{"formula": "a-InGaZnO4 obtained at a quenching rate of 270 K ps⁻¹", "case": "Ga atom (bonded to 4 O; 3.03 Å from the defect) at interstitial H (charge -1; as a hydroxyl; nearest metals Ga at 2.5 Å, Zn at 2.6 Å, Ga at 2.6 Å, In at 2.8 Å and Ga at 3.0 Å)", "xc": "DFT-r2SCAN", "remark": "such values missed their lab check; a learned potential made the glass; metals trap two of the electrons, and in HSE06 such forms are almost never as stable as charge +1; includes a lasting rearrangement of the glass", "⁷¹Ga quadrupolar coupling constant C_Q [MHz]": 20.6, "quadrupole asymmetry parameter η": 0.21}